Calculated properties

At the WC level, Sr₂IrCuN₂ [No. 47] (on the lattice of Ca2IrCuN2) shows a density of states within about 0.2 eV of the Fermi energy of 0.311 states/eV per atom.
At the PBEsol level, SrZn₂Ga [No. 166] shows a density of states within about 0.2 eV of the Fermi energy of 0.523 states/eV per atom, a mean magnitude of the group velocity on the Fermi surface of 6.111 10⁵ m/s, a GH of 22.21 GPa, a VRH-averaged elastic modulus E of 57.49 GPa, a Poisson's ratio (Voigt–Reuss–Hill average) of 0.294 and an aggregate compressional wave velocity VP of 3.750 km s⁻¹.